Calculations on tetragonal ordered InAs0.5P0.25Sb0.25 (P-42m, No. 111) with r2SCAN meta-GGA yield a formation enthalpy of -0.32 eV per atom.